DFT results

(112̄0)-oriented CrMo₃C₂N₂ surface (P6̄m2), 4.2 Å film; LDA (remark: doubtful); DOS within ~0.2 eV of E_F: 0.685 states/eV per atom
ZnSe, (101̄0) slab, about 10 Å thick, with Te for the outermost Se; PBE; electron affinity χ: 3.82 eV
FeAl (Pm-3m), (110) surface, 6.2 Å film; r2SCAN (remark: doubtful: it includes the strain energy of another functional's geometry); surface energy σ: 1.73 J/m²
rutile VO2 (P42/mnm), (001) surface, 7.0 Å film; PBEsol; DOS within ~0.2 eV of E_F: 0.469 states/eV per atom; DOS spin polarization near E_F: 84.27 %; largest single-site spin moment (m_max): 0.922 μ_B